{"formula": "isolated neutral S–Cs atom pair", "case": "lowest electronic state found, spin-unrestricted", "xc": "scalar-relativistic MP2", "remark": "unlike r2SCAN's", "excess of α over β electrons at an interatomic distance of 0.45 Å": 3, "excess of α over β electrons at an interatomic distance of 0.6 Å": 3}
{"formula": "aqueous deprotonation step [MoO2Cl2(OH)(H2O)]⁻ → [MoO3Cl2(H2O)]²⁻ + H⁺", "xc": "ωB97M-V/SMD//B3LYP-D4 with 12 explicit outer waters", "remark": "this method missed its lab check; the method's mean absolute error on like measurements is 1.6 log units", "pK_a at 25 °C": 1.2, "standard Gibbs free energy of reaction at 25 °C [kJ mol⁻¹]": 7.0}
{"formula": "reactant complex of the gas-phase oxidative addition Ir(C2H4)(acac) + HCl → IrH(C2H4)(acac)Cl", "case": "singlet; acac: acetylacetonate", "xc": "r²SCAN-D4//ωB97X-D3(BJ)", "remark": "not checked against measurements", "enthalpy minus the summed enthalpies of the isolated reactants, all at 298 K [kJ mol⁻¹]": -96.3}
{"formula": "Al(iPr-amd)I adsorbed on Al-terminated θ-CuAl2(001)", "case": "iPr-amd: N,N'-diisopropylacetamidinate", "xc": "rev-vdW-DF2", "shortest adsorbate-surface Al-Al bond length [Å]": 2.53, "shortest adsorbate-to-substrate C–Al bond distance [Å]": 2.10, "shortest adsorbate-to-substrate N–Al bond distance [Å]": 2.02, "Al-C bond length of the adsorbed species [Å]": 2.50, "max. C-C bond length (adsorbate) [Å]": 1.53, "d_max(Al-N) within the adsorbate [Å]": 1.97}
{"formula": "gaseous Ga(NCO)⁻", "case": "doublet, anion of: (isocyanato)gallium", "xc": "ωB97X-D3(BJ)", "Hirshfeld atomic charge of Ga [e]": -0.39, "Hirshfeld charge on the isocyanato ligand [e]": -0.61, "Ga Hirshfeld spin population": 0.91, "Hirshfeld spin population on the isocyanato ligand": 0.09}
{"formula": "CCCCC* fragmentation step giving CCC* + C2* on an Rh(211) slab", "xc": "optB88-vdW//rev-vdW-DF2", "remark": "the same calculation in rev-vdW-DF2 missed its lab check", "energy barrier for the surface reaction from the adsorbed initial state [eV]": 0.84}
{"formula": "Si", "case": "zinc–vacancy pair (Zn_Si–V_Si), charge -1, spin 1/2, about Cs symmetry, nucleus: Si with 4 Si at 2.36 to 2.38 Å, 4.01 Å from the atom with the most spin", "xc": "r²SCAN on HSE06 geometries", "integrated spin magnetization in the atom's Voronoi volume [electrons]": 0.015}
{"formula": "Ge-Ge bond cleavage by HF in the germanium cluster model Ge(OH)3-GeH3 in water", "case": "3 further explicit waters, etchant at 1 mol/L, an alternative to the lowest path found, associative path", "xc": "r²SCAN-D4/SMD//B3LYP-D4", "remark": "this method missed its lab check; ωB97M-V's barriers for Ge and SiGe are far above those from measured etch rates", "maximum Gibbs energy rise from the reactants or any minimum to a later transition state at 25 °C [kJ mol⁻¹]": 151.1}
{"formula": "CuAu-I ordered InGaAs2", "sg": "P-4m2", "case": "Pt on Ga's site, net spin 0 μB at charge +1 and 1 μB at charge 0", "xc": "HSE", "remark": "the spin is unsure; such values missed their lab check", "energy released on relaxing charge state +1 from the equilibrium geometry of charge state 0 to its own [eV]": 0.08, "S (q = +1, from the q = 0 geometry)": 5.4, "ħω_eff, charge state q = +1, along the +1/0 configuration coordinate [meV]": 12, "energy released on relaxing charge state 0 from the equilibrium geometry of charge state +1 to its own [eV]": 0.08, "S (q = 0, from the q = +1 geometry)": 5.7, "ħω_eff, charge state q = 0, along the +1/0 configuration coordinate [meV]": 13}
{"formula": "gaseous WOF2", "case": "name: difluorooxotungsten", "xc": "ωB97M-V without VV10//ωB97X-D3(BJ)", "dipole moment [D]": 1.48}
{"formula": "β-Si3N4(0001) bearing 6.0 NH2 and 6.0 NH per nm², following the adsorption of 5.3 HCl per nm²", "case": "removal of one surface atom as NH3(g), 1.50 nm² cell", "xc": "RPBE//r²SCAN+rVV10", "remark": "not checked against measurements; an upper bound", "lowest removal energy found among the sites, with any ligands supplied by the surface [eV]": 0.76}
{"formula": "InN (indium nitride)", "sg": "P6_3mc", "case": "threading mixed dislocation (TMD), Burgers vector 1/3⟨11-23⟩, line along [0001], glide plane (1-100), lowest core structure found, dipole array with cores 19 Å apart", "xc": "HSE06 on r²SCAN geometries", "remark": "not checked against measurements; the cell has little or no gap, so it may not be converged; the lowest core is split in two, so its energy depends on the cell", "E/L (core + elastic), average over two unlike cores [eV/Å]": 2.619}
{"formula": "amorphous In-Ga-Zn oxide (In:Ga:Zn = 5:1:3)", "case": "O atom (neighbours In at 2.10 Å (which has 5 O), In at 2.11 Å (6 O), In at 2.15 Å (6 O)), defect-free, quenched sample 1, 1 eV broadening, energy scale calibrated to ZnO's measured peak", "xc": "r²SCAN with half a core hole", "remark": "not checked against measurements; a learned potential made the glass", "O K-edge XANES peak height (absolute cross section, peak 1 of 5) [Mb]": 0.95, "σ_abs at O K-edge peak 2 of 5 [Mb]": 0.86, "peak absorption cross section σ_peak at the oxygen K edge (3rd peak out of 5) [Mb]": 1.02, "cross section at the 4th of 5 maxima in the O K-edge XANES [Mb]": 0.47, "cross section at the 5th of 5 maxima in the O K-edge XANES [Mb]": 0.42}
{"formula": "amorphous InGaZnO_x (In/Ga/Zn molar ratio 2/2/1)", "case": "In atom (with a share of the trapped electrons; neighbours O at 2.15, 2.19, 2.20 and 2.20 Å; nearest metal Ga at 2.57 Å; 2.91 Å from the defect) at interstitial H (charge -1; as a hydroxyl; nearest metals Ga at 2.3 Å, In at 2.7 Å, Ga at 2.9 Å, In at 2.9 Å and Ga at 2.9 Å)", "xc": "LAK on r²SCAN geometries", "remark": "such values missed their lab check, which had only other elements; a learned potential made the glass; metals trap two of the electrons, and in HSE06 such forms are almost never as stable as charge +1", "¹¹⁵In C_Q [MHz]": 243, "EFG asymmetry parameter η": 0.84}
{"formula": "WSi2", "sg": "I4/mmm", "case": "interstitial B, under 1 bar each of B2H6 and H2, if no compound forms", "xc": "r²SCAN", "remark": "not checked against measurements", "log₁₀ solubility of B (B/host atomic ratio) at 100 °C": -31.4, "log₁₀ solubility of B (B/host atomic ratio) at 400 °C": -15.2, "log₁₀ solubility of B (B/host atomic ratio) at 800 °C": -7.6}
{"formula": "sapphire (Al2O3)", "case": "oxygen divacancy (V_O–V_O), charge +1, spin 1/2, about Ci symmetry, nucleus: Al with 5 O at 1.84 to 1.95 Å, with the most spin, mean of 2 alike", "xc": "DD-PBE0 on HSE06 geometries", "remark": "the isotropic part lacks core polarization", "isotropic component of the aluminum-27 hyperfine interaction [MHz]": 138, "²⁷Al anisotropic hyperfine constant b (A∥ = a + 2b) [MHz]": 11.4}
{"formula": "monolayer H-MoTe2 on a polar monolayer of α-In2Se3", "case": "2×2 on √3×√3 cells, rotated by 30°, the polar layer strained to fit, the polar layer's dipole towards H-MoTe2, which lies on its fourfold side", "xc": "HSE06 on r²SCAN+rVV10 geometries", "remark": "not checked against measurements", "valence band offset (H-MoTe2's edge minus the polar layer's) [eV]": 0.411, "valence band edge of H-MoTe2 relative to the vacuum below the polar layer [eV]": -6.619, "conduction band offset (H-MoTe2's edge minus the polar layer's) [eV]": 0.316, "conduction band edge of H-MoTe2 relative to the vacuum below the polar layer [eV]": -5.094}
{"formula": "amorphous TiO2 surface with an OH density of 4.1 nm⁻²", "case": "tricarbonyl(trimethylenemethane)ruthenium adsorbed on a full inhibitor layer of butylphosphonic acid (bound by BuPO3H2 + OH* → PC4H10O3* + H2O; 3.4 per nm²), less one molecule per cell,, 1.46 nm² cell", "xc": "optB88-vdW//r²SCAN+rVV10", "remark": "not checked against measurements; a better pose may have been missed; one patch of a glass that a learned potential made; the reference layer relaxed to a lower form", "molecular ΔE_ads (negative for binding) [eV]": -0.70}
{"formula": "reaction cyclo[CH2CH2CH2CH2CHCH]* → cyclo[CH2CH2CH2CHCHCH]* + H* on Si-terminated TiSi(210) (axes b < c < a)", "xc": "RPBE//rev-vdW-DF2", "remark": "not checked against measurements", "reaction energy with each species adsorbed separately [eV]": 0.67}
{"formula": "dissociation of SiBrI* into SiI* and Br* on Si-terminated hexagonal MoSi2(10-11)", "xc": "rev-vdW-DF2", "remark": "not checked against measurements; the surface itself rearranges", "reaction energy with each species adsorbed separately [eV]": -0.51}
{"formula": "a-SiO2 (4.1 OH/nm²)", "case": "band of the rock of CH2 bonded to C and N (mixed with the rock of CH3 bonded to C; the lower in wavenumber of 2 such; 3 modes per cell) at the reacting site before the step O-H* + O-Hf(NEtMe)3* → (O)2Hf(NEtMe)2* + HNEtMe (earlier: Hf(NEtMe)4 binds at O-H and loses NEtMe as HNEtMe), 1.5 nm² cell", "xc": "GGA-PBEsol", "remark": "not checked against measurements; one small patch, and a learned potential made the glass; rough, from few k-points", "IR intensity per cell summed over both in-plane directions [km/mol]": 4.5}
{"formula": "electron-induced heterolysis P(OH)2 → P(OH)⁺ + OH⁻ in the gas phase", "xc": "r²SCAN-D4//ωB97X-D3(BJ)", "remark": "not checked against measurements", "thermodynamic threshold energy at 0 K [eV]": 10.94}
{"formula": "NiSi (nickel silicide)", "sg": "Pnma", "case": "vacancy-assisted zinc migration, on Si's site, paired with a vacancy of Si, axes b < a < c, rich limits set by the pure elements or spontaneous vacancies, ignoring other compounds", "xc": "RPBE on r²SCAN geometries", "remark": "the same calculation in r2SCAN missed its lab check; diffusion in real samples may be far faster", "Q with thermal equilibrium vacancies (Ni-rich limit) [eV]": 1.94, "Q with thermal equilibrium vacancies (Si-rich limit) [eV]": 2.86}
{"formula": "Si(CH3)2 on Cu(111)", "xc": "RPBE//rev-vdW-DF2", "remark": "the same calculation in rev-vdW-DF2 missed its lab check", "reaction energy to form it from the gases CH4, SiH4 and H2 [eV]": 1.03}
{"formula": "monoclinic HfO2", "case": "carbon-for-oxygen substitution (C_O), on the O site with 3 Hf neighbours at a mean 2.08 Å, net spin 0 μB at charge +4 and 1 μB at charge +3, in a metastable form at charge +3", "xc": "HISS", "remark": "it has rearranged away from the named sites; such values missed their lab check", "emission bandwidth at 0 K for electron capture by a center of charge +4 [eV]": 0.52}
{"formula": "gaseous CdS", "case": "name: cadmium monosulfide", "xc": "ωB97X-D3(BJ)", "Hirshfeld atomic charge of Cd [e]": 0.48, "Hirshfeld atomic charge of S [e]": -0.48}
{"formula": "otherwise adsorbate-free Al0.5Ga0.5As(110) surface", "case": "reaction H* + H* → H2(g) (recombinative desorption) at two bonded surface atoms (Ga-H and As-H), 1.36 nm² cell", "xc": "transition-state theory on r²SCAN+rVV10", "remark": "this method missed its lab check on barriers; a higher saddle may lie on the way; one random arrangement of the alloy", "log10 k (k in s⁻¹) at 400 °C": 3.3, "log10 k (k in s⁻¹) at 550 °C": 5.1, "log10 k (k in s⁻¹) at 700 °C": 6.4}
{"formula": "GaAs (gallium arsenide)", "case": "potassium-for-gallium substitution (K_Ga), charge -2, K relaxed off the site", "xc": "GGA-PBEsol", "remark": "from a small supercell, whose images affect the defect strongly", "shortest K–As distance among the neighbors of K and of its initial site [Å]": 2.87, "K–As distance for the 2nd to 4th nearest As atoms among the neighbors of K and of its initial site [Å]": 2.91}
{"formula": "gas-phase electron-impact dissociative ionization MoHCl4 + e⁻ → H⁺ + MoCl4 + 2e⁻", "xc": "r²SCAN-D4//ωB97X-D3(BJ)", "remark": "not checked against measurements", "thermodynamic threshold energy at 0 K [eV]": 14.97}
{"formula": "silicon–hydrogen bond cleavage by the HF2⁻ ion in water for silicon modeled as a SiH(SiH3)2-H cluster", "case": "6 further explicit waters, etchant at 1 mol/L, associative path", "xc": "r²SCAN-D4/SMD//B3LYP-D4", "remark": "this method missed its lab check", "maximum Gibbs energy rise from the reactants or any minimum to a later transition state at 25 °C [kJ mol⁻¹]": 85.4, "log10(k_Eyring/s⁻¹) per bond at 25 °C with 1 mol/L etchant": -2.2}
{"formula": "a stack of amorphous SiO2 between W(110) electrodes with 1.8 more O per nm²", "case": "interface 1", "xc": "r²SCAN", "remark": "one small model of the interface", "areal number density of W-O interface bonds (electrode to oxide) [per nm²]": 16.7, "average length of interfacial W-O bonds between electrode and oxide [Å]": 2.20, "areal number density of W-Si interface bonds (electrode to oxide) [per nm²]": 3.5, "average length of interfacial W-Si bonds between electrode and oxide [Å]": 2.57}
{"formula": "interstitial H in amorphous In-Zn oxide (In:Zn = 1:5)", "case": "150-atom sample no. 2, Fermi level at the conduction band minimum, against ½H2", "xc": "HISS", "remark": "a learned potential made the glass; not checked against measurements", "formation energy of the energetically most favourable site, charge +1 [eV]": -1.06, "minimum E_form over sites (q = -1, non-hydride structures omitted at q = -1) [eV]": 0.72, "energy of formation at the most favourable site as a hydroxyl group with two neighbouring trapped electrons (charge -1) [eV]": 0.84}